Within r2SCAN meta-GGA, a (10-11)-oriented Ga2Gd surface [P6/mmm, No. 191] (10.8 Å film) is found to have a vacuum work function of 4.01 eV.
Within HSE06 hybrid DFT, a neutral V(Y) center in ZrYSb [I4/mmm, No. 139] (30-atom cell) is found to have a D(E) averaged from about 0.4 eV below to about 0.4 eV above EF of 0.773 states/eV per atom.
A Sb(Mg) center in CoMgF5 [C2/c, No. 15] (1 in 8) was studied in r2SCAN meta-GGA (remark: not the ground state), where its net spin magnetisation per cell equals 31 Bohr magnetons and its largest local spin magnetic moment μ_spin equals 3.160 Bohr magnetons.
Ga2Pt2Ca [I4/mmm, No. 139] was studied in r2SCAN+rVV10, where its D(E) averaged from about 0.2 eV below to about 0.2 eV above EF equals 0.409 states/eV per atom.
Within r2SCAN meta-GGA, a Fe(Ga) center (4-fold site) in Al4Ga2N3P3 [Cm, No. 8] (1 in 4) is found to have a unit cell dimension a of 18.14 Å, a cell length b of 3.500 Å, a c-axis length of 5.686 Å, a ⟨dNN⟩ (dopant site, 2-fold coordination) of 2.032 Å and an atomic volume change ΔΩ/Ω0 of -0.112 %.
Within GGA-PBEsol, a P(S) center (site 5 of 8) in ordered Mg0.375Zn0.625S [P3m1, No. 156] (1 in 24) is found to have a ΔE_sub of 3.51 eV.
A Sn(In) center (site 2 of 2) in ordered In0.75Ga0.25N [I-42m, No. 121] (8.33% Sn) was studied in r2SCAN+D3(BJ)-ATM+SOC, where its calculated energy separation between the highest filled and lowest empty states equals 0.000 eV.
A two-dimensional crystal of AlAuClBr3 [P1, No. 1] (2 layers) was studied in r2SCAN+D4, where its energy of cleavage equals 0.18 J/m2.